Computed values

Compound & System & Functional & Remark & Isotropic ¹⁷⁷Hf hyperfine coupling a [MHz] & Axial ¹⁷⁷Hf hyperfine coupling b (A∥ = a + 2b) [MHz] \\
\hline
m-HfO$_2$ & point defect Mn$_\text{Hf}$, charge -2, spin 5/2, about C1 symmetry, nucleus: Hf with 7 O at 1.96 to 2.28 Å, 3.83 Å from the atom with the most spin & r²SCAN on HSE06 geometries & hardly checked against measurements for such a metal; the isotropic part lacks core polarization & 2.30 & 0.12 \\